Simulation summary

When TlLu₆Sc₅O₁₈ (space group P2₁/c, No. 14) is calculated with DFT (r2SCAN), the theoretical band gap is 3.86 eV.
When Be11C4N2 (space group C2/m) is calculated with hybrid DFT (HSE06), the theoretical band gap is 2.53 eV.
We ran evGW0 on Li2ZnCl4 (space group I-42m) and found that its theoretical band gap is 8.29 eV.
We ran r2SCANh on CaAlSiH (space group P3m1, No. 156) and found that its theoretical band gap is 1.04 eV.